MgPt<sub>7</sub> (Fm-3m) by DFT-r2SCAN -> bulk modulus 241 GPa